crystal & space group & case & method & result \\
\hline
CaSn(BO3)2 & R-3 & - & r²SCAN & r2SCAN-BTE phonon thermal conductivity at room temperature, maximised over all directions 12.94 W/(m·K) \\
CdZn2Se3 & Cc & - & r2SCAN+rVV10 & κ_lat along the a axis at room temperature from the phonon Boltzmann equation in r2SCAN 6.26 W/(m·K); κ_lat,b (300 K, BTE, r2SCAN) 5.58 W/(m·K); lattice contribution to the c-axis thermal conductivity at room temperature from Boltzmann transport theory at the r2SCAN level 6.00 W/(m·K); phonon mean free path at 50% cumulative lattice thermal conductivity at room temperature (BTE, r2SCAN) 162.0 nm; isotopically pure average lattice thermal conductivity at room temperature (r2SCAN, BTE) 6.01 W/(m·K); four-phonon scattering rate of heat-carrying phonons normalized to their total rate at room temperature (Boltzmann equation, r2SCAN functional) 15.1 % \\
Cu4(SO4)Te & P213 & - & MS2 & magnetic moment 0.00 μB per atom \\
Ag2BeSiSe4 & I-4 & (101) surface & r²SCAN & surface energy per unit area 0.36 J/m² \\